Task: estimate the r2SCAN+rVV10 result for La5Se5S (space group C2/m).
Answer: cell volume per atom 30 Å³/atom

Q: What does DFT-r2SCAN give for ZnInAlS4 (space group I-4)?
A: The cell volume per atom is 22 Å³/atom.